| Crystal | Space group | System | Theory | Remark | Density of states within about 0.4 eV of the Fermi level [states/eV per atom] | Spin polarisation near the Fermi level [%] |
|---|---|---|---|---|---|---|
| U4Te3O4 | I4/mmm | +4.5% uniaxial strain along [001] | DFT-r2SCAN | doubtful | 0.929 | 99.14 |